Computed values

amorphous Si3N4 with 4.3 F and 4.3 NH per nm², reaction N-H* + Hf(OtBu)4 → N-Hf(OtBu)3* + tBuOH (Hf(OtBu)4 = tetrakis(tert-butoxo)hafnium), 1.16 nm² cell; r²SCAN+rVV10 (remark: not checked against measurements; its edge-sharing tetrahedra may be unusually reactive; one patch of a glass that a learned potential made; the slab has a lower form); reaction energy (from the separated reactants to the adsorbed products): -1.21 eV; reaction energy (from the separated reactants to the separated products): -0.42 eV; desorption energy of the gaseous product: 0.79 eV
bare TiN(100) slab, reaction RuO4 → RuO3* + O* at a full inhibitor layer of 2,2,6,6-tetramethyl-3,5-heptanedione (enol) (bound by Hthd → C11H19O2* + ½ H2; 1.7 per nm²), less one molecule per cell,, 1.78 nm² cell, gas at 10 Pa; transition-state theory on optB88-vdW//r²SCAN+rVV10 (remark: not checked against measurements; from a constrained structure, not a true saddle; its electronic state is in doubt; other bonds change too; with estimated vibrations); log10 of the reverse rate constant in s⁻¹ (250 °C): -1.0; log10 of the reaction probability per collision (250 °C): 0.0
clean (111) facet of Cu, HfCl4 adsorbed on a full inhibitor layer of phenylphosphonic acid (bound by PhPO3H2 → PC6H6O3* + ½ H2; 4.7 per nm²), 1.48 nm² cell, gas at 10 Pa; transition-state theory on optB88-vdW//r²SCAN+rVV10 (remark: not checked against measurements; with estimated vibrations); log10 of the equilibrium fractional coverage by the intact molecule, ignoring reactions (250 °C): -8.5
Cu2O(100) with 5.6×10¹⁴ cm⁻² bridging OH (copper native oxide model), reaction Ru(EtCp)2 → C14H17Ru* + H* (by C-H scission, and then H2O leaves to the gas; Ru(EtCp)2 = bis(ethylcyclopentadienyl)ruthenium) at a full inhibitor layer of 3-hexyne (bound by hexyne + H* → C6H11*; 2.8 per nm²), 1.43 nm² cell, gas at 10 Pa; transition-state theory on optB88-vdW//r²SCAN+rVV10 (remark: not checked against measurements; from a constrained structure, not a true saddle; the highest top is that of the by-product's leaving; with estimated vibrations); log10 of the net rate per site in s⁻¹, ignoring competing reactions (150 °C): -18.2; log10 of the net rate per site in s⁻¹, ignoring competing reactions (250 °C): -14.8; log10 of the net rate per site in s⁻¹, ignoring competing reactions (350 °C): -12.5
amorphous SiO2 surface with an OH density of 4.1 nm⁻², reaction O-[C3H9Si]* + Mn(iPr-amd)2 → O-Mn(iPr-amd)* + [C3H9Si]iPr-amd (Mn(iPr-amd)2 = bis(N,N'-diisopropylacetamidinato)manganese) at a full inhibitor layer of (dimethylamino)trimethylsilane (bound by SiMe3(NMe2) + H* → SiC3H9* + C2H7N; 2.8 per nm²), less one molecule per cell,, 1.45 nm² cell; r²SCAN+rVV10 (remark: not checked against measurements; one patch of a glass that a learned potential made; the slab has a lower form); reaction energy (from the separated reactants to the adsorbed products): 0.37 eV; reaction energy (from the separated reactants to the separated products): 0.64 eV
clean (0001) facet of Ru, reaction HfCl4 → HfCl3* + Cl* at a full inhibitor layer of p-toluidine (bound by toluidine → C7H8N* + ½ H2; 1.9 per nm²), less one molecule per cell,, 1.57 nm² cell, gas at 10 Pa; transition-state theory on r²SCAN+rVV10 (remark: not checked against measurements; with estimated vibrations); log10 of the prefactor of the reaction from the adsorbed state in s⁻¹ (250 °C): 13.1; log10 of the rate constant of the reaction from the adsorbed state in s⁻¹ (250 °C): 12.4
amorphous Al2O3 with 7.2 OH per nm², carrying the product of O-H* + CoCp2 → O-Co(C5H5)* + CpH, H2 adsorbed, 1.11 nm² cell; r²SCAN+rVV10 (remark: includes a rearrangement of the surface; one patch of a glass that a learned potential made; the precursor's own reaction is doubtful; the slab has a lower form); shortest distance from the molecule's H to the surface's Co: 1.59 Å; elongation of the molecule's most stretched H-H bond on adsorption: 16 %; net Bader charge of the adsorbed molecule: -0.01 e
amorphous HfO2 surface with an OH density of 6.7 nm⁻², reaction [C4H7O2]* + Hf(NMe2)4 → NMe2* + [C4H7O2]Hf(NMe2)3* (Hf(NMe2)4 = tetrakis(dimethylamido)hafnium) at a full inhibitor layer of butanoic acid (bound by nPrCOOH + OH* → C4H7O2* + H2O; 5.0 per nm²), 1.19 nm² cell, gas at 10 Pa; transition-state theory on r²SCAN+rVV10 (remark: not checked against measurements; from a constrained structure, not a true saddle; one patch of a glass that a learned potential made; the final products' energy is unknown; with estimated vibrations); log10 of the net rate per site in s⁻¹, ignoring competing reactions (150 °C): -38.9; log10 of the net rate per site in s⁻¹, ignoring competing reactions (250 °C): -32.9; log10 of the net rate per site in s⁻¹, ignoring competing reactions (350 °C): -28.9
clean (110) facet of W, reaction C2H5S* → C2H5* + S* at a full inhibitor layer of diethyl disulfide (bound by Et2S2 → 2 C2H5S*; 2.7 per nm²), 1.48 nm² cell; transition-state theory on r²SCAN+rVV10 (remark: this method missed its lab check on layers' densities and losses; the loss may only thin the layer; the product can fall back, so it assumes a further step that takes 1 s; the products may lie far above their lowest places; with estimated vibrations); log10 of the net rate per site in s⁻¹, ignoring competing reactions (150 °C): 10.1; log10 of the net rate per site in s⁻¹, ignoring competing reactions (250 °C): 8.2; log10 of the net rate per site in s⁻¹, ignoring competing reactions (350 °C): 6.9; log10 of the net rate per site in s⁻¹, ignoring competing reactions (450 °C): 5.9
amorphous MoO3 with 4.1 OH per nm² (a model of molybdenum's native oxide), tetrakis(dimethylamido)hafnium adsorbed on a full inhibitor layer of butylphosphonic acid (bound by BuPO3H2 + OH* → PC4H10O3* + H2O; 3.4 per nm²), 1.46 nm² cell; r²SCAN+rVV10 (remark: its electronic state is in doubt; one patch of a glass that a learned potential made); shortest distance from the molecule's Hf to an inhibitor's O: 2.13 Å; height of the precursor's Hf above the undisturbed layer's top heavy atom: -1.0 Å; net Bader charge of the adsorbed molecule: 0.84 e
clean (111) facet of Pt, HfCl4 adsorbed on a full inhibitor layer of butanal (bound by butanal → C4H7O* + ½ H2; 5.4 per nm²), less one molecule per cell,, 1.67 nm² cell; rev-vdW-DF2//r²SCAN+rVV10 (remark: not checked against measurements; the reference layer relaxed to a lower form); molecular adsorption energy (negative if bound): -0.81 eV
w-CoO(0001) with a bridging OH density of 5.7 × 10¹⁴ cm⁻² (Co native oxide model), reaction Ru(EtCp)2 → C14H17Ru* + H* (by C-H scission, and then H2O leaves to the gas; Ru(EtCp)2 = bis(ethylcyclopentadienyl)ruthenium) at a full inhibitor layer of (dimethylamino)trimethylsilane (bound by SiMe3(NMe2) + H* → SiC3H9* + C2H7N; 2.8 per nm²), 1.40 nm² cell, gas at 10 Pa; transition-state theory on r²SCAN+rVV10 (remark: not checked against measurements; from a constrained structure, not a true saddle; the highest top is that of the by-product's leaving; the true top may be higher; with estimated vibrations); Arrhenius activation energy of the reaction from the adsorbed state (250 °C): 2.85 eV; log10 of the prefactor of the reaction from the adsorbed state in s⁻¹ (250 °C): 13.2; log10 of the rate constant of the reaction from the adsorbed state in s⁻¹ (250 °C): -14.3; log10 of the reaction probability per collision (250 °C): -27.9
Si(100)-(2×1) with two H per dimer, one on each dimer atom, reaction Si-H* + Hf(OiPr)4 → Si-OiPr* + HfH(OiPr)3 (Hf(OiPr)4 = tetraisopropoxohafnium), 2.36 nm² cell, gas at 10 Pa; transition-state theory on HSE06-D3(BJ)//r²SCAN+rVV10 (remark: not checked against measurements); Arrhenius activation energy of desorption of the gaseous product (250 °C): 1.17 eV; log10 of the rate constant of desorption of the gaseous product in s⁻¹ (250 °C): 8.4